| Crystal | Space group | System | Functional | Remark | Thermoelectric power at 900 K and a carrier density of 1e+18 cm⁻³ [uV/K] | Thermoelectric power at 900 K and a carrier density of 1e+19 cm⁻³ [uV/K] | Thermoelectric power at 900 K and a carrier density of 1e+20 cm⁻³ [uV/K] | Thermoelectric power at 900 K and a carrier density of 1e+21 cm⁻³ [uV/K] |
|---|---|---|---|---|---|---|---|---|
| ZrCdF6 | Fm-3m, no. 225 | electrons as charge carriers | HSE06 + spin-orbit coupling | - | -591 | -394 | -207 | -76 |
| Al2GaP3 | Cc, no. 9 | holes | r²SCAN + spin-orbit coupling | - | 718 | 520 | 323 | 141 |
| AlBa2Te4 | P2_1/m, no. 11 | holes | HSE06 + spin-orbit coupling | - | 1 | 1 | 1 | 3 |
| CdBaP2O7 | P-1, no. 2 | holes | r²SCAN + spin-orbit coupling | The holes are so heavy that they may hop rather than move in bands, which the calculation assumes | 837 | 639 | 441 | 243 |